Q: What does HISS give for the Zr–vacancy complex (ZrHf–VO) in monoclinic hafnium(IV) oxide (4-coordinate O site, mean O–Hf bond length 2.20 Å, spin-only moments 1 μB (charge -1) and 0 μB (charge -2)) (remark: the spin is unsure; the host also self-traps holes; such values missed their lab check)?
A: The emission FWHM at 0 K for hole capture in charge state -2 is 0.47 eV.

Q: What does DD-r2SCAN give for substitutional Be (BeSi) in diamond cubic elemental silicon (total spin moment of 0 μB in the 0 charge state and 1 μB in the -1 charge state) (remark: the spin is unsure; depends on the cell's size; such values missed their lab check)?
A: The photoluminescence linewidth at 0 K for recombination of a conduction-band electron with the defect in charge state 0 is 0.02 eV and the emission FWHM at 0 K for hole capture in charge state -1 is 0.03 eV.